Calculated properties

Calculations on PbOsTi (Cmcm) with PET-OMat-S (machine-learned potential) yield a maximum zone-centre phonon frequency ω_max of the modelled cell of 257.3 cm^-1.
With HISS, we obtain for GePb2C2Sn (I-4m2) a computed E_gap of 0.00 eV.
With DFT-PBEsol, we obtain for PtNiCo2W2Ti2 (Cmmm) (+1% isotropic strain within the (001) plane) a D(E) averaged from about 0.2 eV below to about 0.2 eV above EF of 0.933 states/eV per atom, an energy relative to the unstrained structure of 2.044 meV/atom and a ⟨σ∥⟩ (tension positive) of 2.530 GPa.
Calculations on Ba2PH (P4/nmm) (cell parameters taken from Ba2AsH) with DFT-r2SCAN yield an elastic stiffness constant C11 of 13.39 GPa, an elastic stiffness constant C12 of 62.64 GPa, an elastic stiffness constant C13 of 12.22 GPa, an elastic stiffness constant C33 of 79.30 GPa and an elastic stiffness constant C44 of 9.92 GPa.